DFT results

## CaO2 (Immm)
r2SCAN results
computed band gap Eg: 2.6 eV

## CsCu2ICl2 (Cmcm)
HSE06 results
computed band gap Eg: 3.5 eV

## CsNaLa2O4 (P-1)
HSE06 results
computed band gap Eg: 4.7 eV

## LiCd2GaS4 (I-4)
r2SCANh results
computed band gap Eg: 3.1 eV